Calculated properties

[PBEsol on HSE06 geometries] AlN, Be–Ge complex (BeAl–GeAl), charge +1, spin 1/2, about C1 symmetry, nucleus: Al with 4 N at 1.87 to 1.90 Å, 1.89 Å from the atom with the most spin (remark: the isotropic part lacks core polarization): isotropic ²⁷Al hyperfine coupling a = -20.7 MHz, axial ²⁷Al hyperfine coupling b (A∥ = a + 2b) = 0.74 MHz
[r2SCAN on HSE06 geometries] alpha-Al2O3 (R-3c, No. 167), C–Zn complex (CO–ZnAl), charge 0, spin 1/2, about C1 symmetry, nucleus: Al with 5 O at 1.80 to 2.03 Å and 1 C at 2.00 Å, 2.0 Å from the atom with the most spin (remark: this charge is never the stable one; the isotropic part lacks core polarization): isotropic ²⁷Al hyperfine coupling a = 16.5 MHz, axial ²⁷Al hyperfine coupling b (A∥ = a + 2b) = 5.35 MHz